Calculated properties

Q: What does ωB97M-V//PBE0-D3(BJ) give for the gas-phase reaction V(NtBu)(OiPr)3 → V(NtBu)H(OiPr)2 + Me2CO (remark: not checked against measurements)?
A: The activation enthalpy at 298 K (one step) is 176.8 kJ/mol, the Gibbs energy of activation at 298 K and 1 bar (one step) is 175 kJ/mol, the Gibbs energy of activation at 500 K and 1 bar (one step) is 173 kJ/mol and the Gibbs energy of activation at 700 K and 1 bar (one step) is 171 kJ/mol.

Task: estimate the PBE0-D3(BJ) result for the gas-phase reaction In(nPr)3 → InH(nPr)2 + propene (remark: not checked against measurements).
Answer: activation enthalpy at 298 K (one step) 137.1 kJ/mol and activation entropy at 298 K and 1 bar (one step) 5 J/(mol K)

Task: estimate the ωB97M-V//ωB97X-D3(BJ) result for the gas-phase abstraction Ru(EtCp)2 + CH3 → Ru(cyclo[C(CHCH3)CHCHCHCH])(EtCp) + CH4 (remark: this method missed its lab check on activation energies).
Answer: activation enthalpy at 298 K (from separated reactants, doublet path) 40.7 kJ/mol

Q: What does PBE0-D3(BJ)//ωB97X-D3(BJ) give for the gas-phase reaction SiHCl3 + HI → SiCl3I + H2 (remark: the same calculation in ωB97M-V missed its lab check on activation energies)?
A: The activation enthalpy at 298 K (from separated reactants, singlet path) is 161.9 kJ/mol.

Task: estimate the ωB97M(2)//PBE0-D3(BJ) result for the gas-phase reaction GaMe2(NHEt) → GaHMe2 + HN=CHMe (remark: not checked against measurements).
Answer: activation enthalpy at 298 K (one step) 150.7 kJ/mol

Q: What does CCSD(T)//PBE0-D3(BJ) give for the gas-phase reaction MoOF3 + SiH4 → Mo(O)HF2 + SiH3F (remark: not checked against measurements)?
A: The activation enthalpy at 298 K (one step, from separated reactants) is 11.8 kJ/mol.

Q: What does ωB97M-V//PBE0-D3(BJ) give for the gas-phase reaction Mo(OMe)4 → MoH(OMe)3 + HCHO (remark: not checked against measurements; the saddle lies below the separated products; a ground state's spin is unsure; the products need a change of spin)?
A: The activation enthalpy at 298 K (one step) is 91.8 kJ/mol, the Gibbs energy of activation at 298 K and 1 bar (one step) is 100 kJ/mol, the Gibbs energy of activation at 500 K and 1 bar (one step) is 102 kJ/mol and the Gibbs energy of activation at 700 K and 1 bar (one step) is 103 kJ/mol.

Task: estimate the PBE0-D3(BJ) result for the gas-phase reaction BMe2(NiPr2) → BMe2(NHiPr) + propene (remark: not checked against measurements).
Answer: activation enthalpy at 298 K (one step) 326.6 kJ/mol and activation entropy at 298 K and 1 bar (one step) 18 J/(mol K)

Q: What does ωB97M-V//ωB97X-D3(BJ) give for the gas-phase reaction SiHCl3 + HCOOH → SiCl3OCHO + H2 (remark: this method missed its lab check on activation energies)?
A: The activation enthalpy at 298 K (from separated reactants, singlet path) is 97.3 kJ/mol.

Task: estimate the CCSD(T)//PBE0-D3(BJ) result for the gas-phase reaction GaH2(NHtBu) → GaH + tBuNH2 (remark: not checked against measurements).
Answer: activation enthalpy at 298 K (one step) 240.5 kJ/mol

Q: What does CCSD(T)//PBE0-D3(BJ) give for the gas-phase reaction AlMe2(NEt2) → AlMe2(NHEt) + C2H4 (remark: not checked against measurements)?
A: The activation enthalpy at 298 K (one step) is 292.9 kJ/mol.

Task: estimate the CCSD(T)//PBE0-D3(BJ) result for the gas-phase reaction SnMe3(OMe) → SnHMe3 + HCHO (remark: not checked against measurements).
Answer: activation enthalpy at 298 K (one step) 219.4 kJ/mol